Within HSEsol, a CsKS(100) slab (P4/nmm) (10.1 Å slab) is found to have an electron affinity χ of 0.9 eV.

A thin film exposing the (100) face of Rb3NiO2 (thickness of about 9 Å, with substitution of the outermost Rb by K) was studied in HISS, where its electron affinity χ equals 1.2 eV.

Within LDA, a CaGeSeO6(11-20) slab (P312) (4.9 Å slab) is found to have an electron affinity χ of 4.0 eV.

an YS2(001) slab (P21/c) (3.9 Å slab) was studied in HSE06, where its electron affinity χ equals 3.4 eV.

Within r2SCAN, an In2GaPSb2(100) slab (I-4m2) (4.4 Å slab) is found to have an electron affinity χ of 3.9 eV.

The (010) surface of MgSbSe2Br (C2/m) (7.9 Å film) was studied in HISS+SOC, where its electron affinity χ equals 3.8 eV.

Within HSE06, a Mg2CdZnO4(010) slab (Cm) (6.7 Å slab) is found to have an electron affinity χ of 3.3 eV.

Within HSE06, an AgGaTe2(010) slab (P21/c) (8.2 Å slab) is found to have an electron affinity χ of 3.7 eV.

The (100) surface of RbKSb2S4 (C2) (19.0 Å film) was studied in AM05, where its electron affinity χ equals 2.7 eV.

Within HSE06, the (11-20) surface of KTaO3 (R-3) (10.9 Å film) is found to have an electron affinity χ of 1.4 eV.

A sheet of In7GaSe5S3 (Pm) (2 layers) was studied in HSE06+D3(BJ) (remark: doubtful), where its electron affinity χ equals 4.2 eV.

a Ga2AlBAs4(010) slab (Cm) (7.7 Å slab) was studied in HSE06, where its electron affinity χ equals 4.1 eV.